{"compound": "chalcopyrite BeGeN2", "system": "temperature: 300, bands: hse06, carriers: holes, doping: 19", "method": "phonons at Γ and the response to a field (r²SCAN)", "static permittivity, as AMSET was given it": 9.1, "polar phonon's effective energy [meV]": 101}